Calculations on rock-salt VN (Fm-3m) (no spin) with DFT-r2SCAN yield a shear modulus of 170 GPa and an elastic modulus (E) of 437 GPa. When VN (NaCl type, Fm-3m) is measured, the shear modulus is 142 GPa and the Young's modulus is 357 GPa.